Computed values

## solid Ce(C13H32N3Si2)2(C6H16NSi) (C13H32N3Si2 has SMILES CC(C)N=C([N-]C(C)C)N([Si](C)(C)C)[Si](C)(C)C, C6H16NSi has SMILES CC(C)[N-][Si](C)(C)C), molecular crystal, space group P21/c, 4 formula units per primitive cell
rev-vdW-DF2 results
remark: this method missed its lab check on differences between like compounds; this functional's sublimation energies depend on the pseudopotentials
static sublimation energy (no vibrations): 180.1 kJ/mol
sublimation enthalpy at 298 K (estimated as the static energy minus 2RT): 175.1 kJ/mol
energy to separate the crystal into unrelaxed molecules: 191.7 kJ/mol
energy change of a free molecule on relaxing from its shape in the crystal: -11.6 kJ/mol